Calculated properties

According to r2SCAN+D3(BJ), Cu-site Zn (Zn_Cu) in CuAlCl4 [I-4] (20% Zn) (remark: doubtful: it relaxed to a cell whose proportions differ from the given one's by over 8%) has a net spin moment of the cell of 1 μB and a largest spin moment on one atom of 0.431 μB.
At the r2SCAN level, Cu-site Ni (Ni_Cu) in Cu2CdSnSe3Te [Cm] (25% Ni) shows a net spin moment of the cell of 1.083 μB and a largest spin moment on one atom of 0.924 μB.
According to rVV10, Br substituting for I in ZrVI6 [P-31m] (1 in 18) (remark: not the ground state) has a net spin moment of the cell of 9 μB and a largest spin moment on one atom of 2.536 μB.
According to DD-PBE0, Ta-site Re (Re_Ta) in γ-Ba4Ta2O9 [P63/m] (1 in 4) has a net spin moment of the cell of 2 μB and a largest spin moment on one atom of 1.585 μB.
At the r2SCAN level, Cd-site Li (Li_Cd) in double perovskite Ba2CdWO6 [Fm-3m] (1 in 4) (remark: doubtful) shows a net spin moment of the cell of 1 μB.
At the HISS level, Al-site Zn (Zn_Al) in antiperovskite Ce3AlC (1 in 8) (remark: doubtful) shows a net spin moment of the cell of 26 μB.
At the AM05 level, Ti substituting for V in Ba2V2O5 [P4/mmm] (1 in 8) (remark: doubtful: the cells may be in different spin or electronic states, so their differences needn't come from the stated change) shows a net spin moment of the cell of 11.95 μB.
At the HSE06 level, Cl substituting for S (next to 2 Ba, 3 K and 1 Th) in K2BaThS4 [P2/m] (1 in 16) (remark: doubtful) shows a net spin moment of the cell of 0.000 μB and a largest spin moment on one atom of 0.000 μB.
At the r2SCAN level, the neutral K self-interstitial (K_i) in K5PdO2Br [P4/mmm] (36-atom cell) shows a net spin moment of the cell of 1 μB and a largest spin moment on one atom of 0.023 μB.
According to MS-B86bl, Mn-site Zn (Zn_Mn) in HMnOCl [Cmc21] (1 in 8) has a net spin moment of the cell of 5 μB and a largest spin moment on one atom of 4.555 μB.
According to TASK, Sr-site Zr (Zr_Sr) in cubic SrTiO3 [Pm-3m] (12.5% Zr) (remark: doubtful: the moment doesn't fit the electron count, so bands are partly filled on this k-mesh) has a net spin moment of the cell of 0.863 μB and a largest spin moment on one atom of 0.530 μB.
At the PBEsol level, vanadium-site Al (Al_V) in α-V2O5 [Pmmn] (1 in 8) shows a net spin moment of the cell of 2 μB and a largest spin moment on one atom of 1.282 μB.
According to PBEsol, Ta-site Re (Re_Ta) in trirutile Ta2VO6 (1 in 8) (remark: not the ground state; doubtful: the run may have ended in a false, metastable or unconverged electronic or spin state) has a net spin moment of the cell of 8 μB and a largest spin moment on one atom of 1.789 μB.
At the PBEsol level, Rb-site Sr (Sr_Rb) in RbK2Bi [Fm-3m] (1 in 8) (remark: doubtful: the moment doesn't fit the electron count, so bands are partly filled on this k-mesh) shows a net spin moment of the cell of 0.750 μB and a largest spin moment on one atom of 0.090 μB.
According to HSE06, O-site F (F_O) (site 4 of 5) in BaSrTa2O7 [Immm] (1 in 28) (remark: doubtful) has a net spin moment of the cell of 0.000 μB and a largest spin moment on one atom of 0.000 μB.
According to PBEsol, Na-site Ca (Ca_Na) in NaLi2LaBi2 [C2/m] (1 in 4) (remark: doubtful) has a net spin moment of the cell of 0.187 μB and a largest spin moment on one atom of 0.023 μB.